| formula | case | theory | remark | oxygen-17 quadrupolar coupling C_Q [MHz] |
|---|---|---|---|---|
| InGaZnO₄ in a low-density amorphous state at 5.24 g/cm³ | O atom (bonded to 1 In and 2 Ga; 2.88 Å from the defect) at an O vacancy holding one H (charge +1; as H on metal; the missing O was bonded to 1 In, 1 Ga and 1 Zn; nearest metals In at 2.1 Å, Zn at 2.4 Å, Ga at 3.3 Å, In at 3.5 Å and Zn at 3.7 Å) | HSE06 on r2SCAN geometries | such values missed their lab check; a learned potential made the glass; includes a lasting rearrangement of the glass | 5.33 |